First-principles data

[HSE06+D3] WSTe (space group Pm), two-dimensional crystal, 2 layers (remark: doubtful): hole effective mass (harmonic mean over directions) = 1.044 m_0
[HSE06 hybrid DFT] Na₂LaReN₄ (space group C2): onset energy of strong light absorption (abs. coeff. 10/μm) = 3.199 eV, R(589 nm) = 19.34 %, refractive index at 589 nm = 2.570, k (589 nm) = 0.000, refractive index at 193 nm = 2.128, k (193 nm) = 1.118
[DFT (PBEsol)] ScLiHfSe4 (space group Imma): E_form = -1.46 eV per atom
[r²SCAN+rVV10] UV₂ (space group Fd-3m), point defect Lu_{U}, 1 in 8: substitution energy E_sub = 0.60 eV